transition-state theory on HSE06-D3(BJ)//r²SCAN+rVV10 with a ωB97M-V cluster correction gives the reaction O-H* + O-Zr(NEt2)3* → (O)2Zr(NEt2)2* + HNEt2 (later ligand exchange; following O-H* + Zr(NEt2)4 → O-Zr(NEt2)3* + HNEt2; the grafted Zr is bonded to one O of the surface) on amorphous SiO2 with 4.1 OH per nm² (1.45 nm² cell) (remark: r2SCAN+rVV10 missed its lab check on barriers; may be largely strain; one patch of a glass that a learned potential made) a barrier-crossing rate constant at 100 °C expressed as log10(k/s⁻¹) of 11.8.

ωB97M-V/C-PCM//B3LYP-D4 predicts that the aqueous cleavage of the Si-O bond of Si(OH)3-OH by acid hydrolysis with H3O⁺ (4 further explicit waters, etchant at 1 mol/L, associative path) (remark: this method missed its lab check; in ωB97M-V/SMD it lies below a neighboring minimum, so is no barrier from that side; probably too high, as the hydronium must stay beside the bond) has a G(TS1) − G(separated reactants) for Si–O bond formation with H transfer at 25 °C of 57.4 kJ mol⁻¹.

r²SCAN+rVV10 predicts that a supported Bi_3 cluster on a single layer of MoTe₂ (unreacted with the surface) (remark: this method missed its lab check) has a total energy difference, heaped or upright configuration minus flat-lying configuration of 1.09 eV.

DFT-r2SCAN gives an O atom (bonded to 4 In at 2.11 to 2.35 Å) in amorphous In-Ga-Zn oxide (In:Ga:Zn = 10:1:1) (defect-free, quenched sample 7) (remark: such values missed their lab check; a learned potential made the glass; the sign means little, as η is near 1) a ¹⁷O C_Q of -2.42 MHz and an asymmetry ηQ of the quadrupole coupling tensor of 0.96.

ωB97M-V/SMD//B3LYP-D4 gives aqueous-phase scission of the germanium–oxygen bond in Ge(OGeH₃)(OH)₂-OGeH₃ (a molecular model for GeO₂) by H₂O₂ (whose oxygen–oxygen bond stays intact) (3 further explicit waters, etchant at 1 mol/L, associative path) (remark: this method missed its lab check) a G(TS1) − G(separated reactants) for Ge–O bond formation with H transfer at 25 °C of 58.1 kJ mol⁻¹, a Gibbs free energy of the first intermediate (adduct) relative to the separated reactants at 25 °C of 52.4 kJ mol⁻¹, a ΔG(separated reactants → TS2) at 25 °C (H transfer) of 57.4 kJ mol⁻¹ and a free energy of the third transition state (Ge-O bond breaking) with respect to the isolated reactants at 25 °C of 46.3 kJ mol⁻¹.

LAK on r²SCAN geometries gives an H atom (neighbours Ga at 1.58 Å (which has 4 O); nearest O at 2.46 and 2.54 Å) at an O vacancy holding one H (charge 0; as H on metal; the missing O was bonded to 3 Ga; nearest metals Ga at 1.8 Å, Ga at 2.1 Å, Ga at 2.1 Å, In at 3.2 Å and Ga at 3.4 Å) in amorphous indium-gallium oxide (1:5 In:Ga) (remark: not checked against measurements; a learned potential made the glass; it may ionize in a larger cell; this form is never the stable one in HSE06) a Fermi contact term of the ¹H hyperfine interaction of 75.1 MHz, a ¹H HFCC (smallest-magnitude principal component) of 72.7 MHz, a principal value of A(¹H) with the second-largest magnitude of 73.7 MHz and a ¹H hyperfine coupling tensor principal component (largest in magnitude) of 78.9 MHz.

DFT-HSE06 predicts that a K-for-Mg substitution (K_Mg) in rock-salt magnesium oxide (with the pure elements as reservoirs) (remark: not checked against measurements) has a defect formation energy at the valence band maximum (q = +1) of 8.34 eV.

HISS + one-dimensional multiphonon theory with HSE06 coupling predicts that a Ni-for-Y substitution (Ni_Y) in cubic yttrium oxide [Ia-3, #206] (on the Y site with 6 O neighbours at a mean 2.28 Å, net spin 1 μB at charge +2 and 0 μB at charge +1, in a metastable form at charge +2) (remark: the same atoms are lower as another defect; the carrier changes its orbital on the way; the host also self-traps holes; from an extrapolated curve; such values missed their lab check badly, and real capture can be far faster) has a direct multiphonon hole capture cross-section at 300 K, charge state +1 of 7e-19 cm².

DFT-r2SCAN predicts that vacancy-mediated migration of Mo in OsAl [Pm-3m, #221] (on Al's site, paired with a vacancy of Al) (remark: not checked against measurements; activation energies built on it missed their lab check) has a 3D migration barrier of 5.22 eV and an energy of the highest solute–vacancy exchange transition state above the lowest-energy solute–vacancy pair of 5.22 eV.

LC-ωPBE-D3(BJ)/SMD//B3LYP-D4 with no outer waters predicts that the aqueous conversion of [Zr(C2H3O2)(OH)2(H2O)5]⁺ (dodecahedral, singlet, ligand bound by 1 carboxyl O) to [Zr(C2H3O2)(OH)2(H2O)4]⁺ (dodecahedral, singlet, ligand bound by 2 carboxyl O) (balanced by liquid water; ligand, in any protonation state: acetate) (remark: not checked against measurements) has a standard Gibbs energy difference (products − reactants) at 25 °C of -18.8 kJ mol⁻¹.

DFT-r2SCAN gives an O atom (bonded to 2 Ga and 1 Zn; 3.64 Å from the defect) at an O vacancy (charge +2; the missing O was bonded to 2 Ga and 1 Zn; nearest metals Zn at 1.9 Å, Ga at 1.9 Å, Ga at 3.0 Å, Zn at 3.3 Å and Ga at 3.5 Å) in amorphous gallium-zinc oxide (2:1 Ga:Zn) (remark: such values missed their lab check; a learned potential made the glass) a ¹⁷O C_Q of 5.18 MHz and an asymmetry ηQ of the quadrupole coupling tensor of 0.89.

r²SCAN molecular dynamics predicts that a primary Si recoil in disilicon dinitride oxide (Si₂N₂O) (sinoite structure, axes c < b < a, bonded to 3 N and 1 O, 200-atom cell at 0 K, kicked along [0.15 0.22 -1], 48° from pointing at a bonded neighbour, on a line that passes 0.8 Å from the N atom 3.1 Å ahead) (remark: this method missed its lab check in oxides; may depend on what counts as a vacant site) has a TDE for Frenkel pair production (PKA or any other atom) of 59.0 eV.

rev-vdW-DF2 predicts that an ordered monolayer of the amine C18H39N (R-NH2 → RNH2*, R = octadecyl) on bare Ti(0001) (4.49 molecules per nm², 1 per cell) (remark: r2SCAN+rVV10's magnetism here may be an artefact; without spin, though the layer may be magnetic) has a gauche defect count of the molecular tails of 0 per cell, a mean molecule–substrate bond count of 1 per molecule and a d(N_mol–Ti_surf) of 2.24 Å.

DD-r²SCAN gives the complex formed by a Be-for-Ga substitution and a Sn-for-Ga substitution (Be_Ga–Sn_Ga) in wurtzite gallium nitride [P6₃mc, #186] (in its lowest form at each charge) (remark: not checked against measurements) a relaxation volume in charge state 0 of -0.8 Å³, a dE_f/dε for biaxial strain in the (001) plane, tension positive, q = 0 of 11 meV/%, a rate of change of the formation energy with uniaxial-stress tensile strain along [100], q = 0, lowest value over orientations of 2 meV/% and a strain sensitivity of the defect formation energy under [100] uniaxial tensile stress, signed maximum over orientations (q = 0) of 7 meV/%.

r²SCAN+rVV10 predicts that a single In adatom on Cu(100) (remark: this method missed its lab check on barriers) has a lowest hopping diffusion barrier of 0.276 eV and an Ea for exchange with a surface atom of 0.905 eV.

r²SCAN+rVV10 on rev-vdW-DF2 geometries gives an ordered monolayer of the carboxylic acid C11H5F17O2 (R-COOH → RCOO* + ½ H2, R = 1H,1H,2H,2H-perfluorodecyl) on bare (111)-oriented palladium surface (remark: not checked against measurements; r2SCAN+rVV10's magnetism here may be an artefact; a small difference, which magnifies errors) a grafting energy per additional molecule between grafting densities of 3.05 and 3.81 nm⁻² (negative = favourable) of -1.2 eV.